First-principles data

Mg8As4Br3Cl (R-3m) by GGA-PBE (remark: doubtful: the cell and its end members may not have kept one structure) => energy of mixing ΔE$_{mix}$ (reference states: Mg$_{2}$AsBr and Mg$_{2}$AsCl, both in space group R$\bar{3}$m) 1.882 meV atom⁻¹